* Ta4CoP (I422): HISS DOS within ~0.4 eV of E_F 0.288 states/eV per atom
* YbFe₂Ge₂ (I4/mmm, No. 139), (100) face, 7.7 Å film: HISS (remark: doubtful: the result may owe much to the strain of another method's geometry) maximum site-projected spin moment 2.700 μ_B
* Ga₁₁SiP₄As₆Sb₂ (Cm, No. 8): OFR2 theoretical gap between the highest occupied and lowest unoccupied levels 0.000 eV
* MnIr₅ (Cmmm, No. 65), (010) face, 17.0 Å film: HSE06 theoretical bandgap 0.00 eV
* TaWSe₄ (P-6m2, No. 187), neutral W on the Se site (WSe) (next to 3 W), 24-atom cell, from the pure elements: PET-MAD-S 1.6 (machine-learned potential) (remark: doubtful: it includes the strain energy of another functional's geometry) energy of formation 4.90 eV
* AlSi₆CGe₆ (P1, No. 1), close pair: PET-OMAD-S (machine-learned potential) pair interaction energy (negative = attractive) 0.201 eV
* Mg7Y3Ru (P63/mmc), Ni substituting for Ru, 1 in 4: r2SCAN a 10.21 Å, unit cell dimension c 6.016 Å, mean distance between the dopant and its 8 nearest neighbours 2.795 Å, volume change per atom -0.384 %
* Rb₂PdH₂ (I4/mmm, No. 139), (001) face, 12.7 Å film: HISS theoretical direct gap E_g,dir 2.286 eV
* Ti2TaCu6 (P6/mmm): r2SCAN DOS within ~0.4 eV of E_F 0.513 states/eV per atom
* KTlInF₇ (Amm2, No. 38): HSE06 V/N 16.0 Å^3/atom
* NaInP (C2/m, No. 12), Si substituting for P (SiP), 1 in 12: PET-MAD-S 1.6 (machine-learned potential) substitution energy 1.48 eV
* Ba₂Mg₃Al (R-3m, No. 166): LAK DOS within ~0.4 eV of E_F 0.742 states/eV per atom
* TaNb11 (Immm), (001) surface, 4.9 Å film: HSE06 workfunction 3.50 eV
* Mg₃Pt₇ (C2/m, No. 12), (100) face, 13.9 Å film: r2SCAN DOS within ~0.2 eV of E_F 0.605 states/eV per atom
* Pb₂CdS₂Se (I4/mmm, No. 139), Ga substituting for Pb (GaPb), 1 in 10: BEEF-vdW DOS within ~0.4 eV of E_F 0.155 states/eV per atom
* TaRh₄Al₅ (P4/mmm, No. 123), (110) face, 8.3 Å film: r2SCAN theoretical bandgap 0.00 eV